First-principles data

The reaction [C4H9O3P]H* + Hf(OtBu)4 → [C4H9O3P]Hf(OtBu)3* + tBuOH (Hf(OtBu)4 = tetrakis(tert-butoxo)hafnium) at a full inhibitor layer of butylphosphonic acid (bound by BuPO3H2 + OH* → PC4H10O3* + H2O; 3.4 per nm²) on amorphous SiO₂ surface bearing 4.1 OH groups per nm² (1.45 nm² surface unit cell, gas-phase pressure of 10 Pa) was studied in transition-state theory on ωB97M-V//r2SCAN+rVV10 (remark: not checked against measurements; crowded by its periodic images; from a constrained structure, not a true saddle; one patch of a glass that a learned potential made; the slab has a lower form; the top may be a constrained point on the way into the layer; with estimated vibrations), where its Arrhenius activation energy of the surface reaction starting from the adsorbed state at 250 °C equals 0.14 eV and its log10(k/s⁻¹) from the adsorbed state at 250 °C equals 7.4.